{"compound": "cubic ScAl", "space_group": "#227", "method": "r2SCAN meta-GGA", "electronic DOS in a window of about ±0.2 eV centered on the Fermi energy [states/eV per atom]": 1.117, "mean Fermi velocity ⟨v_F⟩ [10⁵ m/s]": 3.344}
{"compound": "Li4SrSe2Br2", "space_group": "P4/mmm", "method": "DFT (PBE)", "unit-cell edge length a [Å]": 4.555, "unit-cell parameter c [Å]": 11.32, "crystal density [g/cc]": 3.063, "mean NN distance [Å]": 2.645}
{"compound": "HfZrO4", "space_group": "I-4m2", "method": "DFT (PBEsol)", "ΔH_f [eV atom⁻¹]": -3.56}
{"compound": "tetragonal Ti6PtPd", "space_group": "#123", "method": "SevenNet-0 (machine-learned potential)", "average volume per atom [A^3/atom]": 16.3}